N-doped 2H-MoSe₂ (P63/mmc) with 1.56% of Se sites substituted (5.0×10²⁰ cm⁻³), non-SOC calculation, bulk layered phase, ordered array of charge-neutral dopants, undoped lattice constants from r2SCAN+rVV10
functional: TASK on r2SCAN+rVV10 geometries
remark: not checked against measurements; its carriers are neither clearly free nor bound
M_tot per dopant: 0.82 Bohr magnetons
N magnetic moment: 0.15 Bohr magnetons
magnetic moment on the atoms neighboring N: 0.03 Bohr magnetons

R3m InGaZnO₄ with 25% of the Ga atoms replaced by Ti (3.1×10²¹ cm⁻³), crystal with separate Ga and Zn layers, neutral dopants in a periodic supercell, undoped r2SCAN lattice parameters, without SOC
functional: DFT-r2SCAN
remark: not checked against measurements; dopant states pin the Fermi level, so the carrier count is an estimate
M_tot per dopant: 0.32 Bohr magnetons
Ti magnetic moment: 0.28 Bohr magnetons
magnetic moment on the atoms neighboring Ti: -0.02 Bohr magnetons

InGaZnO4 (R3m) with Ti on 25% of the In sites (3.1×10²¹ cm⁻³), crystal with Ga and Zn in separate layers, periodic array of neutral dopants, at the undoped r2SCAN lattice, no spin-orbit coupling
functional: DFT-r2SCAN
remark: not checked against measurements; dopant states pin the Fermi level, so the carrier count is an estimate
M_tot per dopant: 0.80 Bohr magnetons
Ti magnetic moment: 0.71 Bohr magnetons
magnetic moment on the atoms neighboring Ti: -0.04 Bohr magnetons

4H-SiC (P63mc) with In on 6.25% of the Si sites (3.0×10²¹ cm⁻³), periodic array of neutral dopants, site beside 4 C (hexagonal), at the undoped r2SCAN lattice, site symmetry 3m, no spin-orbit coupling
functional: HSE06 on r2SCAN geometries
remark: not checked against measurements; another form is close in energy, and other methods may prefer it; its carriers are neither clearly free nor bound
M_tot per dopant: 0.78 Bohr magnetons
In magnetic moment: 0.09 Bohr magnetons
magnetic moment on the atoms neighboring In: 0.41 Bohr magnetons

4H-SiC:B (P63mc, [B] = 3.0×10²¹ cm⁻³, 6.25% of C sites), neutral dopant in a periodic supercell, quasi-cubic site with 4 Si neighbors, undoped r2SCAN lattice parameters, 3m site symmetry, without SOC
functional: HSE06 on r2SCAN geometries
remark: not checked against measurements; another form is close in energy, and other methods may prefer it; its carriers are neither clearly free nor bound
M_tot per dopant: 0.78 Bohr magnetons
B magnetic moment: 0.19 Bohr magnetons
magnetic moment on the atoms neighboring B: 0.13 Bohr magnetons

Si3Ge (P-4m2) with N on 6.25% of the Ge sites (7.5×10²⁰ cm⁻³), ordered alloy, periodic array of neutral dopants, at the undoped r2SCAN lattice, site symmetry m, no spin-orbit coupling
functional: LAK on r2SCAN geometries
remark: not checked against measurements; another form is close in energy, and other methods may prefer it
M_tot per dopant: 1 Bohr magnetons
N magnetic moment: 0.06 Bohr magnetons
magnetic moment on the atoms neighboring N: 0.26 Bohr magnetons

3C-SiC (F-43m) with Ga on 3.12% of the C sites (1.5×10²¹ cm⁻³), periodic array of neutral dopants, at the undoped r2SCAN lattice, no spin-orbit coupling
functional: DFT-r2SCAN
remark: not checked against measurements
M_tot per dopant: 1 Bohr magnetons
Ga magnetic moment: 0.22 Bohr magnetons
magnetic moment on the atoms neighboring Ga: 0.16 Bohr magnetons

3C-SiC (space group F-43m) doped with 1.8×10²¹ cm⁻³ Al occupying 3.7% of the C sites, periodic dopants in charge state q = 0, undoped lattice parameters from r2SCAN, w/o SOC
functional: LAK on r2SCAN geometries
remark: not checked against measurements
M_tot per dopant: 0.98 Bohr magnetons
Al magnetic moment: 0.15 Bohr magnetons
magnetic moment on the atoms neighboring Al: 0.21 Bohr magnetons